Computed values

crystal  symmetry  system  functional  result  experiment
lead sulfide  P6_3/mmc  (11-20) slab, 10.2-Å-thick slab  DFT (LDA)  calculated band gap 0.00 eV  bulk PbS (Fm-3m): band gap 0.41 eV (bulk)
lanthanum tin antimonide LaSn2Sb  P4/mmm  germanium atom occupying an antimony lattice site (Ge_{Sb}), 1-in-8 replacement  DFT-HSE06  substitution energy 0.53 eV  -
Ga3In2N3As2  Cm  -  PET-OMAD-S (machine-learned potential)  formation energy -0.13 eV/atom  -
ErZn  -  (110) film, about 7 Å thick, with Y for the outermost Er  DFT-HSE06  calculated band gap 0.00 eV  -
magnesium zinc cadmium oxide Mg4ZnCdO6  Pm  -  SevenNet-l3i5+D3(BJ) (machine-learned potential)  transverse speed of sound in a polycrystal 4.046 km/s; elastic Debye temperature 619.3 K  -
VPt3Zn2 intermetallic  -  (110)-oriented slab, ~8 Å slab cut parallel to {110} of the tetragonal parent structure, with Pd occupying the outermost Pt sites  DFT-PBEsol  work function 4.63 eV  -
silicon carbide  P3m1  rhodium atom occupying a silicon lattice site (Rh_{Si}) (site 5 of 5), 1-in-20 replacement  DFT-PBEsol  substitution energy 4.11 eV  -
Hf2TiS5Se  -  Sb substituting for Hf (next to 6 S) in a sheet, 25% Sb  DFT-r2SCAN  calculated widest gap near the Fermi level 0.243 eV; calculated gap between filled and empty levels 0.000 eV  -
Ca3ZnAl3Sn2  P-62m  (10-10) surface, 12.6 Å film  DFT-PBEsol  surface energy 0.85 J/m2  -
Co6Ir6WMoTa2  Imm2  -  DFT-PBEsol  density of states within about 0.4 eV of the Fermi level 0.736 states/eV per atom; shear modulus (Hill average) 165.8 GPa; Young's modulus (Hill average) 425.1 GPa; highest zone-centre vibration of the computed cell 262.5 cm⁻¹; energy of mixing from TaWIr3Co3 and TaMoIr3Co3 in the Amm2 structure 0.119 meV/atom; Poisson's ratio (Hill average) 0.281  -
shandite-type Pb2Pd3Se2  -  antimony atom occupying a lead lattice site (Sb_{Pb}) (6-fold site), 1-in-8 replacement  DFT-HSE06  density of states within about 0.4 eV of the Fermi level 0.227 states/eV per atom  -
V3Mo2Ru intermetallic  P4/mmm  -  DFT-PBEsol  density of states within about 0.4 eV of the Fermi level 0.705 states/eV per atom  -